Computed values

We ran transition-state theory on optB88-vdW//r2SCAN+rVV10 on the reaction [C6H6N]* + Ta(NMe2)5 → NMe2* + [C6H6N]Ta(NMe2)4* (Ta(NMe2)5 = pentakis(dimethylamido)tantalum) at a full inhibitor layer of aniline (bound by aniline → C6H6N* + ½ H2; 2.7 per nm²), less one molecule per cell, on bare W(110) slab (1.48 nm² surface unit cell, gas-phase pressure of 10 Pa) (remark: not checked against measurements; from a constrained structure, not a true saddle; with estimated vibrations) and found that its Arrhenius activation energy for reaction from the adsorbed state (250 °C) is 1.85 eV, its log10 of the forward rate constant from the adsorbed state (s⁻¹) at 250 °C is -8.2, its log10 of the back-reaction rate constant in s⁻¹ at 250 °C is -3.4 and its log10 of the reaction probability at 250 °C is -17.0.
We ran transition-state theory on optB88-vdW//r2SCAN+rVV10 on the reaction Mo(PhEt)2 → Mo(PhEt)* + PhEt (Mo(PhEt)2 = bis(ethylbenzene)molybdenum) on methylated amorphous SiO₂ with 2.8 Si-CH₃/nm² and 1.4 OH/nm² (model of SiOCH) (1.45 nm² surface unit cell, gas-phase pressure of 10 Pa) (remark: r2SCAN+rVV10 missed its lab check on sticking probabilities; a higher saddle may lie on the way; a lower path may exist; an approximate top, which may be no true saddle; one patch of a glass that a learned potential made; the saddle covers only part of the step; the saddle may be that of another motion; the slab may have a lower form) and found that its Arrhenius activation energy for reaction from the adsorbed state (250 °C) is 2.24 eV, its log10 of the back-reaction rate constant in s⁻¹ at 250 °C is 12.8 and its log10 of the reaction probability at 250 °C is -19.2.
When the reaction O-H* + LaCp3 → O-La(C5H5)2* + CpH (LaCp3 = tris(cyclopentadienyl)lanthanum) at a full inhibitor layer of butanethiol (bound by BuSH + OH* → C4H9S* + H2O; 3.3 per nm²) on a-HfO₂ (6.7 OH/nm²) (1.19 nm² surface unit cell, gas-phase pressure of 10 Pa) is calculated with transition-state theory on ωB97M-V//r2SCAN+rVV10 (remark: not checked against measurements; one patch of a glass that a learned potential made; the inhibitors move aside, over an unknown barrier; with estimated vibrations), the Arrhenius activation energy for reaction from the adsorbed state (250 °C) is 2.17 eV, the log10 of the forward rate constant from the adsorbed state (s⁻¹) at 250 °C is -7.8, the log10 of the back-reaction rate constant in s⁻¹ at 250 °C is 7.4 and the log10 of the reaction probability at 250 °C is -12.6.
When the reaction O-H* + Ru(C6H6)(chd) → O-Ru(C6H6)(chd·H)* (Ru(C6H6)(chd) = (benzene)(1,3-cyclohexadiene)ruthenium) on TiN(111), with a full layer of O in the places of the next N, and H on one O in three (0.93 nm² cell, gas at 10 Pa) is calculated with transition-state theory on rev-vdW-DF2//r2SCAN+rVV10 (remark: this method missed its lab check on sticking probabilities; a lower path may exist; the saddle may be that of another motion), the Arrhenius activation energy for reaction from the adsorbed state (250 °C) is 1.51 eV, the log10 of the forward rate constant from the adsorbed state (s⁻¹) at 250 °C is -1.2, the log10 of the back-reaction rate constant in s⁻¹ at 250 °C is 4.9 and the log10 of the one-way (forward) rate per site in s⁻¹ at 250 °C, with no reverse reaction is -7.9.
We ran transition-state theory on optB88-vdW//r2SCAN+rVV10 on the reaction [C5H7O2]* + Ru(PhEt)(Et-chd) → [C5H7O2]Ru(PhEt)* + Et-chd (Ru(PhEt)(Et-chd) = (1-ethyl-1,4-cyclohexadiene)(ethylbenzene)ruthenium) at a full inhibitor layer of acetylacetone (enol) (bound by Hacac → C5H7O2* + ½ H2; 2.7 per nm²) on bare Cu(111) slab (1.48 nm² surface unit cell, gas-phase pressure of 10 Pa) (remark: not checked against measurements; from a constrained structure, not a true saddle; the true top may be higher; with estimated vibrations) and found that its Arrhenius activation energy for reaction from the adsorbed state (250 °C) is 1.53 eV, its log10 of the forward rate constant from the adsorbed state (s⁻¹) at 250 °C is 1.1 and its log10 of the reaction probability at 250 °C is -9.8.